Calculated properties

* substitutional W on an Hf site near the amorphous HfO2/amorphous InGa3Zn2O8 interface, 0.6 Å from interface 2 in a-HfO2, coordinated by 6 O: HSE06 hybrid DFT (remark: one site in one model; this method missed its lab check) +2/+1 trap level above the valence band edge of amorphous InGa3Zn2O8 2.76 eV, (+2/+1) charge transition level below the CBM of amorphous InGa3Zn2O8 0.10 eV, +2/+1 trap level above the valence band edge of amorphous HfO2 2.69 eV, (+2/+1) charge transition level below the CBM of amorphous HfO2 2.86 eV
* H_i near the a-Al2O3/a-InGa3Zn2O8 interface, depth of 2.4 Å in amorphous Al2O3 from interface 2, 1 O neighbor(s) in charge state +1, 2 Al neighbor(s) in charge state -1: HSE06 hybrid DFT (remark: one site in one model; one charge is only metastable; this method missed its lab check) +1/0 trap level above the valence band edge of amorphous InGa3Zn2O8 5.83 eV, (+1/0) charge transition level below the CBM of amorphous InGa3Zn2O8 -2.97 eV, +1/0 trap level above the valence band edge of amorphous Al2O3 5.49 eV, (+1/0) charge transition level below the CBM of amorphous Al2O3 -0.06 eV, +1/-1 trap level above the valence band edge of amorphous InGa3Zn2O8 4.07 eV, (+1/-1) charge transition level below the CBM of amorphous InGa3Zn2O8 -1.21 eV